crystal; symmetry; case; functional; remark; result
polar-face SiO₂/4H-SiC interface model 4; -; "C atom (bonded to 1 C at 1.53 Å and 3 Si at 1.90 to 1.93 Å; 1.2 Å from the defect's centre; 1.3 Å into the 4H-SiC from the interface at the Si face (0001) of 4H-SiC) at a regular C-C bond with added H (charge 0; spin moment 1 μB; 1.0 Å into the 4H-SiC from the interface at the Si face (0001) of 4H-SiC) in a stack"; r2SCAN ΔSCF on HSE06 geometries; "atoms' shifts narrowly missed their lab check; one small model of the interface; the mean of any spin-split line; the passivant doesn't stay bonded at the defect; the named bond stays whole, and another breaks"; C 1s XPS chemical shift from the mean binding energy in the defect-free 4H-SiC interior 0.83 eV
reaction cyclo[C(CH2CH3)CH2CH2CHCH]* → EtCpH* + H* on Ru/Si-terminated CsCl-type RuSi(110); -; EtCpH: 1-ethylcyclopentadiene; rev-vdW-DF2; not checked against measurements; reaction energy E_rxn, non-interacting separate adsorbates -0.02 eV
Ta; Im-3m, #229; isolated [111] nanowire with a diameter of 0.98 nm, made, 12 atoms per repeat, 300 K, current along the wire, by projection on atomic spheres; DFT-r2SCAN; "magnetic here, unlike the bulk, perhaps spuriously; functionals differ widely on its moments"; relative contribution of under-coordinated atoms to the ballistic conductance 85.0 %
BPSG dielectric containing three boron and two phosphorus atoms per 14 silicon atoms (represented by Si₂₈B₆P₄O₇₅); -; reaction Si-O + HF → Si-F + H-O of one molecule with one Si-O bond, at one 1.6 Å bond picked for a low transition state, with the attacked Si bonded to 4 O, and the leaving O to 2 Si at an angle of 138° to the bond; rev-vdW-DF2 on r2SCAN+rVV10 geometries; "not checked against measurements; the glass is a bond-switching model"; relative energy ΔE of the reactant complex (free gas + empty glass = 0) -0.23 eV
amorphous oxide of In and Ga in the atomic ratio 3:1; -; "O atom (bonded to 3 In; 2.55 Å from the defect) at an O vacancy holding one H (charge -1; as H on metal; the missing O was bonded to 3 In and 1 Ga; nearest metals Ga at 1.3 Å, In at 1.7 Å, In at 2.6 Å, In at 2.6 Å and In at 3.7 Å)"; LAK on r2SCAN geometries; "such values missed their lab check; a learned potential made the glass; metals trap two of the electrons, and in HSE06 such forms are almost never as stable as charge +1"; oxygen-17 quadrupolar coupling C_Q 5.42 MHz
bare amorphous Al2O3; -; MoCl5 adsorbed, 1.11 nm² cell; transition-state theory on r2SCAN+rVV10; "one patch of a glass that a learned potential made; the adsorbed molecule has a nearly broken bond"; "Arrhenius activation energy of molecular desorption at 250 °C 2.75 eV; log10(A_des / s⁻¹) for molecular desorption at 250 °C 18.0; lg(k_des/s⁻¹), molecular desorption, T = 150 °C -14.7; lg(k_des/s⁻¹), molecular desorption, T = 250 °C -8.4; lg(k_des/s⁻¹), molecular desorption, T = 350 °C -4.2; lg(k_des/s⁻¹), molecular desorption, T = 450 °C -1.2"
monoclinic (P21/c) ZrO2 with Y on 3.12% of the cation sites and F on 1.56% of the anion sites; -; stress-free, one quasi-random Zr31YO63F cell; r2SCAN+rVV10; not checked against measurements; "pseudocubic lattice parameter, shortest axis 5.144 Å; intermediate pseudocubic lattice constant 5.233 Å; longest pseudocubic lattice parameter 5.306 Å"
dissociation of SiH₂N(C(CH₃)(NCH₃))(CH₃)* into Me-amd* and SiH₂* on the Ni-terminated δ-Ni₂Si(100) surface (axes b < a < c); -; Me-amd: N,N'-dimethylacetamidinate; RPBE//rev-vdW-DF2; not checked against measurements; reaction energy E_rxn, non-interacting separate adsorbates 0.06 eV
aqueous [Al(C4H4O6)(H2O)4]⁺; -; "octahedral, singlet, ligand bound by 1 alcohol O and 1 carboxyl O, protonated at alcohol O and carboxyl O; ligand, in any protonation state: L-tartrate"; B3LYP-D4/C-PCM with 12 explicit outer waters; -; "mean bond length from Al to the ligand's alcohol O 1.834 Å; Al–O(ligand carboxyl) bond distance (mean) 1.896 Å; average Al–OH₂ bond length 1.936 Å; n_HB donated to outer-shell waters 8; number of H-bonds accepted by the solute from the outer waters 6"
CH₃N(CH)CH₂* on Ir(111); -; -; rev-vdW-DF2; this method missed its lab check; formation energy taking CH₄(g), NH₃(g) and H₂(g) as reference states 2.02 eV
Si(111) with a full layer of H, one on each top Si atom; -; "etch step H2O2(g) → OH (on its neighbour Si) + OH (on the site's own Si), with the surface's Si-Si (the named bond) parted, which frees SiF3(OH) (the first reaction of H2O2 near the Si-Si back bond of (*Si)SiF3; once the site has reacted with 2 HF), 1.15 nm² cell"; HSE06-D3(BJ)//r2SCAN+rVV10 with a ωB97M-V cluster correction; not checked against measurements; "E_ads before reaction (negative = bound) -0.27 eV; product energy with respect to the separated reactants -5.70 eV"
gas-phase dissociative ionization e⁻ + AlCl2(OSiMe3) → AlCl(OSiMe3) + Cl⁺ + 2 e⁻; -; -; r2SCAN-D4//ωB97X-D3(BJ); not checked against measurements; thermochemical reaction threshold ΔE(0 K) 17.98 eV